Calculated properties

Sr3GeO [No. 221], at the lattice parameters of Ca3GeO; GGA-PBEsol; softest optical mode frequency at q = 0 (negative if unstable) 58.10 cm-1
Mg3NSb [No. 221]; r²SCAN; softest optical mode frequency at q = 0 (negative if unstable) 155.7 cm-1; average κL at 300 K 9.043 W/m·K; mean κ_lat of the monoisotopic crystal at T = 300 K 9.293 W/m·K
Ruddlesden-Popper Ba2SnO4 [I4/mmm]; GGA-PBEsol; softest optical mode frequency at q = 0 (negative if unstable) 86.73 cm-1; average κL at 300 K 4.557 W/m·K; c-axis lattice thermal conductivity at 300 K 3.930 W/m·K; mean κ_lat of the monoisotopic crystal at T = 300 K 4.576 W/m·K
ZrNiCu [No. 107], at the lattice parameters of TiNiCu; MACE-MPA-0 (machine-learned potential); softest optical mode frequency at q = 0 (negative if unstable) 193.8 cm-1
NaScSTe [Cc]; PET-MAD-S 1.6+D3(BJ) (machine-learned potential); softest optical mode frequency at q = 0 (negative if unstable) 57.81 cm-1
Ba2Au [No. 164], strained +3% in shear between [11-20] and [0001]; vdW-DF2; softest optical mode frequency at q = 0 (negative if unstable) 56.27 cm-1
MgZn5S3Se3 [No. 156], under biaxial strain of +2.4% in the (0001) plane, other dimensions fixed; GGA-PBEsol; softest optical mode frequency at q = 0 (negative if unstable) 32.50 cm-1; average high-frequency dielectric constant 6.296; isotropically averaged refractive index n(λ → ∞) 2.509; birefringence Δn (ne − no) -0.042
HfTiSe2Te2 [No. 156], biaxial ε∥ = -1%, (0001) plane; rVV10; softest optical mode frequency at q = 0 (negative if unstable) 22.06 cm-1
AsSeBr [R3m]; PET-OMat-S+D3(BJ) (machine-learned potential); softest optical mode frequency at q = 0 (negative if unstable) 88.52 cm-1; average κL at 300 K 3.077 W/m·K; lattice thermal conductivity perpendicular to the c axis at 300 K 4.319 W/m·K; c-axis lattice thermal conductivity at 300 K 0.592 W/m·K; mean κ_lat of the monoisotopic crystal at T = 300 K 3.092 W/m·K
Mg2H2O3 [No. 164], -2% uniaxial deformation along [11-20]; PET-OMAD-S+D3(BJ) (machine-learned potential); softest optical mode frequency at q = 0 (negative if unstable) 59.11 cm-1
Al4AuCu [No. 97], at the lattice parameters of Mg4AuCu; r²SCAN; softest optical mode frequency at q = 0 (negative if unstable) 56.75 cm-1
Ti3InSi2 [No. 123]; PET-OMAD-S (machine-learned potential); softest optical mode frequency at q = 0 (negative if unstable) 87.87 cm-1
AcSCl [No. 216], biaxial ε∥ = +1%, (111) plane; HSE; softest optical mode frequency at q = 0 (negative if unstable) 145.7 cm-1
ordered Hf0.5Ti0.5Ge2 [No. 38]; r²SCAN; softest optical mode frequency at q = 0 (negative if unstable) 91.10 cm-1
HfSnSSe3 [No. 156], under 1.5 GPa pressure; r2SCAN+rVV10; softest optical mode frequency at q = 0 (negative if unstable) 25.87 cm-1
SrGa2O4 (strontium gallate) [No. 5], at the lattice parameters of SrAl2O4; r²SCAN; softest optical mode frequency at q = 0 (negative if unstable) 76.90 cm-1; average high-frequency dielectric constant 3.212; isotropically averaged refractive index n(λ → ∞) 1.792
HfNi3Zn4 [No. 139]; MACE-MPA-0 (machine-learned potential); softest optical mode frequency at q = 0 (negative if unstable) -28.78 cm-1
CsAg3Se2 [No. 164]; r²SCAN; softest optical mode frequency at q = 0 (negative if unstable) 45.53 cm-1; average κL at 300 K 0.627 W/m·K; lattice thermal conductivity perpendicular to the c axis at 300 K 0.772 W/m·K; c-axis lattice thermal conductivity at 300 K 0.336 W/m·K; mean κ_lat of the monoisotopic crystal at T = 300 K 0.628 W/m·K
V4WRu [No. 65], biaxial ε∥ = -1%, (001) plane; GGA-PBEsol; softest optical mode frequency at q = 0 (negative if unstable) 184.5 cm-1
Mg3Hf4Zr2 [No. 2], under 4 GPa pressure; PET-MAD-S 1.6 (machine-learned potential); softest optical mode frequency at q = 0 (negative if unstable) 75.02 cm-1
In2GeTe [No. 122]; GGA-PBEsol; softest optical mode frequency at q = 0 (negative if unstable) 37.18 cm-1
Rb2AsAgCl6 [No. 225], at the lattice parameters of Rb2ScAgCl6; GGA-PBEsol; softest optical mode frequency at q = 0 (negative if unstable) -27.11 cm-1
K2NaAuF6 [Fm-3m]; SevenNet-0 (machine-learned potential); softest optical mode frequency at q = 0 (negative if unstable) -82.37 cm-1
VAu [No. 129], under 8 GPa pressure; MACE-MPA-0 (machine-learned potential); softest optical mode frequency at q = 0 (negative if unstable) 93.06 cm-1
CsMg4PAs2 [No. 123], biaxial ε∥ = -2%, (100) plane; vdW-DF3-opt1; softest optical mode frequency at q = 0 (negative if unstable) 54.34 cm-1
stannite-type CuMn2InSe4 [I-42m], -0.75% biaxial strain in the (001) plane; SevenNet-0 (machine-learned potential); softest optical mode frequency at q = 0 (negative if unstable) 49.76 cm-1
W2Mo2GeSi7 [No. 99]; GGA-PBEsol; softest optical mode frequency at q = 0 (negative if unstable) 86.97 cm-1; basal-plane resistivity due to electron-phonon scattering at 300 K 17.13 μΩ-cm; e-ph resistivity at 300 K (I ∥ c) 11.93 μΩ-cm; electron-phonon interaction constant lambda 0.095; electronic MFP λe (T = 300 K) 35.10 nm
Ti2TaNbGe2 [No. 115]; PET-MAD-S 1.6 (machine-learned potential); softest optical mode frequency at q = 0 (negative if unstable) 108.7 cm-1
YAu2Si2 [No. 139]; r²SCAN; softest optical mode frequency at q = 0 (negative if unstable) 47.42 cm-1
ZnPbP2 [No. 122], biaxial ε∥ = +2%, (001) plane; GGA-PBEsol; softest optical mode frequency at q = 0 (negative if unstable) 60.36 cm-1
NiCu4Sn [No. 216]; GGA-PBEsol; softest optical mode frequency at q = 0 (negative if unstable) 27.92 cm-1
Cs2SiS3 [No. 12], -1.5% uniaxial deformation along [010]; GGA-PBEsol; softest optical mode frequency at q = 0 (negative if unstable) 29.27 cm-1; average high-frequency dielectric constant 3.650; isotropically averaged refractive index n(λ → ∞) 1.911